Crystal	Symmetry	Case	Functional	Remark	Surface energy γ [J/m^2]
PrRu₂Si₂	P4/nmm, no. 129	(112)-oriented surface	DFT-r2SCAN	-	1.62
La₃MnAlS₇	P6₃, no. 173	(213̄1)-oriented surface	DFT-r2SCAN	-	0.75
Ac₃GeS₂	C2/c, no. 15	(110)-oriented surface	DFT-r2SCAN	-	0.87
Al₂CS	P4̄m2, no. 115	(100)-oriented surface	DFT-r2SCAN	-	1.42
double perovskite La₂MgHfO₆	-	(113̄)-oriented surface	DFT-r2SCAN	-	1.30
LaTh	P4/mmm, no. 123	(001)-oriented surface	DFT-r2SCAN	-	0.92
NaO2	Pnnm	(010) surface	DFT-r2SCAN	-	0.35
LaAlBr₆	P1̄, no. 2	(11̄0)-oriented surface	DFT-r2SCAN	-	0.09
CuGa₂AsTe₂	I4̄m2, no. 119	(001)-oriented surface	r2SCAN+rVV10	may be polar	1.15
SrLaAlTiO₆	F4̄3m, no. 216	(100)-oriented surface	DFT-r2SCAN	may be polar	1.57
Lu₄Mn₄B₁₃C₃	Pm, no. 6	(101̄)-oriented surface	DFT-r2SCAN	-	2.64
Hf₂Zn₂GeSi	I4mm, no. 107	(114)-oriented surface	DFT-r2SCAN	-	1.33
Ta₃₆InSi₁₇C₁₈	R3m, no. 160	(0001)-oriented surface	DFT-r2SCAN	-	2.65
Ca₄Ga₆O₁₂(O₂)	Fmm2, no. 42	(011)-oriented surface	DFT-r2SCAN	-	1.14
NbN	P-62m	(11-21) surface	DFT-r2SCAN	-	2.72
PtMo₂N₃	P6̄m2, no. 187	(101̄2)-oriented surface	DFT-r2SCAN	-	2.49